DFT results

crystal	symmetry	system	lab value	theory	result
K₂NaGaAs₂	Ibam	-	density = 3.25 g/cm³ (X-ray density)	r²SCAN+rVV10	mass density 3.32 g/cm3; energy above the lowest-energy combination of other phases -49 meV/atom; cohesive energy Ec 2.67 eV atom⁻¹
Zr₁₂Nb₄C₁₅Cl	R3m	non-spin-polarized	-	r²SCAN	mass density 6.75 g/cm3; cohesive energy Ec 7.45 eV atom⁻¹; D(EF) 0.125 per eV per atom
Ag₆MgS₄	P4₂/nmc	-	-	r²SCAN	mass density 5.61 g/cm3; energy above the lowest-energy combination of other phases 47 meV/atom; cohesive energy Ec 3.15 eV atom⁻¹
DyAgTe₂	P4̄2₁m	-	density = 7.5 g/cm³ (tetragonal, AgGdTe2 type, X-ray)	r²SCAN+rVV10	mass density 7.52 g/cm3; energy above the lowest-energy combination of other phases -1 meV/atom
Zr₂BS MAX phase	-	-	-	PBEsol	mass density 5.85 g/cm3; energy above the lowest-energy combination of other phases 30 meV/atom; D(EF) 0.48 per eV per atom
FeCo₅	Cmmm	-	-	r²SCAN	mass density 8.83 g/cm3; energy above the lowest-energy combination of other phases 59 meV/atom; cohesive energy Ec 4.73 eV atom⁻¹; D(EF) 0.57 per eV per atom
In₅As₃S₃	Cm	-	-	r²SCAN	mass density 4.81 g/cm3; energy above the lowest-energy combination of other phases 29 meV/atom; cohesive energy Ec 3.21 eV atom⁻¹
ThCoBN	P4/nmm	non-spin-polarized	-	r²SCAN	mass density 10.60 g/cm3; cohesive energy Ec 6.48 eV atom⁻¹; D(EF) 0.356 per eV per atom